{"compound": "Zn5S2SeTe2", "space_group": "Cm", "method": "DFT (LDA)", "remark": "doubtful", "directional harmonic mean hole mass ⟨1/m_h*⟩⁻¹ [mₑ]": 0.224}
{"compound": "TiMoS3Se", "space_group": "Cm", "system": "on the lattice of TiZrS3Se", "method": "DFT-HSE06", "net magnetic moment μ [μB/atom]": 0.33}